| Compound | Space group | System | Theory | Result |
|---|---|---|---|---|
| trigonal tellurium | - | substitutional Br (BrTe) | r2SCAN+rVV10 | Q_Bader(Br), q = +1 -0.47 e; Q_Bader(Br), q = 0 -0.47 e; Q_Bader(Br), q = -1 -0.48 e |
| sapphire (aluminum oxide) | - | Br substituting for O (BrO) | r2SCAN | Q_Bader(Br), q = +3 0.02 e; Q_Bader(Br), q = +2 -0.62 e; Q_Bader(Br), q = +1 -0.90 e |
| rutile stannic oxide | No. 136 | Br substituting for O (BrO) | r2SCAN | Q_Bader(Br), q = +1 -0.46 e |